- the gas-phase dissociative ionization e⁻ + MgH(NiPr2) → Mg(NiPr2) + H⁺ + 2 e⁻: ωB97M-V//ωB97X-D3(BJ) (remark: not checked against measurements) reaction threshold energy from thermochemistry at 0 K 16.61 eV
- amorphous In-Ga-Zn oxide (In:Ga:Zn = 1:3:2), Ga atom (bonded to 4 O; 2.95 Å from the defect) at an O vacancy (charge +2; the missing O was bonded to 2 In, 1 Ga and 1 Zn; nearest metals Zn at 2.2 Å, In at 2.3 Å, In at 2.3 Å, Ga at 2.9 Å and Ga at 3.2 Å): DFT (r2SCAN) (remark: not checked against measurements; a learned potential made the glass; without the cell's charged background, about 0.2 eV higher per unit of positive charge; with the core hole its sign may differ) initial-state Ga 1s core-level shift (CLS) from the mean Ga binding energy in the defect-free film 0.78 eV, initial-state Ga 1s core-level binding energy shift relative to the same atom in the defect-free structure 0.59 eV
- sphalerite ZnSe, Cu<sub>Zn</sub> defect, charge -1, atom: Se with 1 Cu at 2.41 Å and 3 Zn at 2.42 Å, 2.4 Å from the defect: r2SCAN ΔSCF (remark: such values missed their lab check, which had only other elements) change in selenium 3d binding energy from its perfect-crystal value -0.62 eV, initial-state Se 3d binding-energy shift with respect to the pristine crystal -0.61 eV, final-state term of the Se 3d CLS (referenced to the defect-free bulk) -0.01 eV
- beta-Ga<sub>2</sub>O<sub>3</sub>, nearest-neighbor Ga<sub>i</sub>–Ca<sub>Ga</sub> pair, charge +1, spin 1/2, on the Ga site with 6 O at a mean 2.00 Å, about C1 symmetry, nucleus: O with 4 Ga at 1.90 to 2.11 Å, 2.92 Å from the atom with the most spin: hybrid DFT (HSE06) (remark: this charge is never the stable one) a<sub>iso</sub>(¹⁷O) -79.7 MHz, uniaxial hyperfine constant b of the oxygen-17 nucleus (A∥ = a + 2b) -10.0 MHz, nuclear quadrupole coupling constant of ¹⁷O -2.08 MHz, asymmetry of the EFG tensor 0.60, ∫(ρ↑ − ρ↓) dV over the atom's Voronoi cell 0.070 electrons, s contribution to the site's PAW-sphere spin magnetisation 0.009 electrons
- the reaction cyclo[C(CH2CO)CHCHCHCH]* → cyclo[C(CH2)CHCHCHCH]* + CO* on Ir(100): optB88-vdW//rev-vdW-DF2 (remark: the same calculation in rev-vdW-DF2 missed its lab check) E<sub>TS</sub> − E<sub>IS</sub>, with the adsorbed reactant as initial state 0.76 eV
- amorphous In-Ga-Zn oxide (In:Ga:Zn = 2:1:2), O atom (bonded to 3 In and 1 Ga at 2.00 to 2.37 Å), defect-free, quenched sample 7: LAK on r2SCAN geometries (remark: such values missed their lab check; a learned potential made the glass) ¹⁷O quadrupolar coupling constant C_Q 3.88 MHz
- reaction Cu(hfac)(cod)* → Cu(cyclo[CH<sub>2</sub>CH<sub>2</sub>CHCHCH<sub>2</sub>CHCHCH])(hfac)* + H* on Al-terminated θ-CuAl<sub>2</sub>(001) precovered with 3.8 CH<sub>3</sub> per nm², 1.83 nm² cell, cod: 1,5-cyclooctadiene, hfac: hexafluoroacetylacetonate: optB88-vdW//rev-vdW-DF2 (remark: the same calculation in rev-vdW-DF2 missed its lab check on clean surfaces' barriers; the surface itself rearranges; the search may have missed a lower arrangement of the layer; the clean surface's value is doubtful) ΔE<sub>a</sub>,app (covered − clean), with gas-phase reference states 0.17 eV
- the gas-phase oxidative addition Ir(acac) + CH4 → IrH(acac)(CH3), acac: acetylacetonate: PW6B95-D3(BJ)//ωB97X-D3(BJ) (remark: the same calculation in ωB97M-V missed its lab check on activation energies) singlet TS enthalpy at 298 K with respect to the isolated reactants (step 2 of 2) -73.1 kJ mol⁻¹
- loss of atomic Cl from the weakly bound SnCl<sub>4</sub>(PH<sub>3</sub>)⁻ complex in the gas phase, giving weakly bound SnCl<sub>3</sub>(PH<sub>3</sub>)⁻: ωB97M-V//ωB97X-D3(BJ) (remark: not checked against measurements) 0 K dissociation energy 1.86 eV
- single Au adatom on one-layer MoTe<sub>2</sub>: transition-state theory on PBEsol with r2SCAN+rVV10's prefactor (remark: the same calculation in r2SCAN+rVV10 missed its lab check on barriers) surface-diffusion hop rate per path, lowest-barrier direction, 25 °C 4.1e+09 s⁻¹, surface-diffusion hop rate per path, lowest-barrier direction, 100 °C 1.3e+10 s⁻¹, surface-diffusion hop rate per path, lowest-barrier direction, 250 °C 5.3e+10 s⁻¹
- RuTi (Pm-3m), palladium diffusion via vacancies, replacing titanium, with a titanium-site vacancy as its partner: optB86b-vdW on r2SCAN geometries (remark: the same calculation in r2SCAN missed its lab check; may not be converged with the cell's size; an upper bound) activation energy of diffusion at a fixed vacancy concentration 2.97 eV
- ZnTe (F-43m), shear plane (111), shear direction [1-10], remaining stresses zero: DFT (r2SCAN) shear modulus G at small strain 20.1 GPa
- amorphous InGaZnO4, O atom (bonded to 1 In and 2 Ga; to 1 In and 3 Ga without the defect; 2.06 Å from the defect) at an O vacancy holding one H (charge -1; as H on metal; the missing O was bonded to 2 Ga and 1 Zn; nearest metals Ga at 1.4 Å, Zn at 1.9 Å, Ga at 2.3 Å, Ga at 3.0 Å and Zn at 3.4 Å): LAK on r2SCAN geometries (remark: such values missed their lab check; a learned potential made the glass; it may ionize in a larger cell; metals trap two of the electrons, and in HSE06 such forms are almost never as stable as charge +1) ¹⁷O quadrupolar coupling constant C_Q 1.97 MHz
- F-terminated bixbyite In<sub>2</sub>O<sub>3</sub>(111) (3.4 F nm⁻²), ligand transfer F* + SiCl4 → Cl* + SiFCl3, which hands Cl to a top In atom (originally bonded to 3 O and 3 F), surface area of 1.78 nm² per cell: r2SCAN+rVV10 (remark: the reagent may bind far more strongly at the surface's O) ZPE(TS) − ZPE(adsorbed state) 0.01 eV, zero-point energy contribution to the adsorption energy prior to reaction 0.02 eV
- nitrided SiO<sub>2</sub> on (001) silicon, Si atom (bonded to 1 N at 1.85 Å and 3 Si at 2.33 to 2.45 Å; bonded to the added N; 2.4 Å into the Si from the interface) at a Si dangling bond (backed by three Si) with N in place of the Si (charge 0; 1.8 Å into the Si from the interface) in a stack: HSE06 ΔSCF (remark: atoms' shifts narrowly missed their lab check; one small model of the interface; the frozen core made Si's shifts 12% too large in test molecules) Si 2p core-level shift (CLS) referenced to the same atom in the defect-free cell 1.02 eV
- free-standing (010) slab of polar orthorhombic (Pca21) Hf<sub>0.5</sub>Zr<sub>0.5</sub>O<sub>2</sub> with 6 cation layers, polar axis c, Hf and Zr in alternate planes, 2×1 cell, bare, doped with 2 Y for Hf and 1 O vacancy per 53 Å² cell, dopants in the second cation layer: r2SCAN on r2SCAN+rVV10 geometries (remark: not checked against measurements; includes a move of the O vacancy to the surface) dopant solution energy (bixbyite Y<sub>2</sub>O<sub>3</sub> consumed, monoclinic HfO<sub>2</sub> formed) -0.030 eV per Y, change in vacuum-level offset upon doping (face nearer the dopants minus far face) -0.90 eV